Calculated properties

crystal  system  method  remark  result
bare m-HfO2(-111) surface  ordered monolayer of the sulfonic acid C4H10O3S (R-SO3H → RSO3* + H*, R = butyl, H* on a surface anion), Γ = 2.29 molecules nm⁻², 1/cell  r2SCAN+rVV10 on rev-vdW-DF2 geometries  not checked against measurements  monolayer formation energy per molecule from the uncoated substrate and the vapor (negative values favorable) -3.76 eV
clean α-Al2O3(0001) surface  ordered monolayer of the sulfonic acid C12H26O3S (R-SO3H → RSO3* + H*, R = dodecyl, H* on a surface anion), Γ = 5.11 molecules nm⁻², 1/cell  BEEF-vdW on rev-vdW-DF2 geometries  not checked against measurements  monolayer formation energy per molecule from the uncoated substrate and the vapor (negative values favorable) -2.49 eV
bare Cu(100)  ordered monolayer of the alkyne C14H26 (R-C≡CH → RCC* + ½ H2, R = dodecyl), 3.94 molecules per nm², 1 per cell  rev-vdW-DF2  not checked against measurements  monolayer formation energy per molecule from the uncoated substrate and the vapor (negative values favorable) -2.03 eV; area-normalised energy of reaction between the uncoated substrate and the vapour (negative when exothermic) -8.0 eV/nm²; work function of the surface without the monolayer 4.84 eV
bare Ru(0001) surface  ordered monolayer of the thiol C2H6S (R-SH → RS* + ½ H2, R = ethyl), Γ = 4.54 molecules nm⁻², 2/cell  rev-vdW-DF2  not checked against measurements  monolayer formation energy per molecule from the uncoated substrate and the vapor (negative values favorable) -2.29 eV; area-normalised energy of reaction between the uncoated substrate and the vapour (negative when exothermic) -10.4 eV/nm²; work function of the surface without the monolayer 5.33 eV
bare Co(0001) surface  ordered monolayer of the phosphonic acid C11H25O3P (R-PO(OH)2 → RPO3H* + ½ H2, R = undecyl), Γ = 4.76 molecules nm⁻², 1/cell  r2SCAN+rVV10 on rev-vdW-DF2 geometries  not checked against measurements  monolayer formation energy per molecule from the uncoated substrate and the vapor (negative values favorable) -2.70 eV; work function of the surface without the monolayer 5.12 eV
bare Mo(110) surface  ordered monolayer of the phosphonic acid C10H6F17O3P (R-PO(OH)2 → RPO3* + H2, R = 1H,1H,2H,2H-perfluorodecyl), Γ = 3.58 molecules nm⁻², 1/cell  optB88-vdW on rev-vdW-DF2 geometries  not checked against measurements  monolayer formation energy per molecule from the uncoated substrate and the vapor (negative values favorable) -4.55 eV
bare W(110) surface  ordered monolayer of the phosphonic acid C12H11O3P (R-PO(OH)2 → RPO3H* + ½ H2, R = biphenyl-4-yl), Γ = 3.54 molecules nm⁻², 1/cell  rev-vdW-DF2  not checked against measurements  monolayer formation energy per molecule from the uncoated substrate and the vapor (negative values favorable) -3.33 eV; area-normalised energy of reaction between the uncoated substrate and the vapour (negative when exothermic) -11.8 eV/nm²; work function of the surface without the monolayer 5.10 eV
clean (100) facet of TiN  ordered monolayer of the thiol C8H18S (R-SH → RS* + ½ H2, R = octyl), Γ = 4.48 molecules nm⁻², 2/cell  rev-vdW-DF2  not checked against measurements  monolayer formation energy per molecule from the uncoated substrate and the vapor (negative values favorable) -1.78 eV; area-normalised energy of reaction between the uncoated substrate and the vapour (negative when exothermic) -8.0 eV/nm²; work function of the surface without the monolayer 3.19 eV
bare monoclinic ZrO2(-111)  ordered monolayer of the sulfonic acid C12H26O3S (R-SO3H → RSO3* + H*, R = dodecyl, H* on a surface anion), 4.51 molecules per nm², 2 per cell  optB88-vdW on rev-vdW-DF2 geometries  not checked against measurements  monolayer formation energy per molecule from the uncoated substrate and the vapor (negative values favorable) -3.65 eV
bare Au(111)  ordered monolayer of the thiol C8H18S (R-SH → RS* + ½ H2, R = octyl), 3.92 molecules per nm², 2 per cell  rev-vdW-DF2  not checked against measurements; without the metal adatoms that real thiolates bind; without the herringbone reconstruction  monolayer formation energy per molecule from the uncoated substrate and the vapor (negative values favorable) -1.16 eV; area-normalised energy of reaction between the uncoated substrate and the vapour (negative when exothermic) -4.6 eV/nm²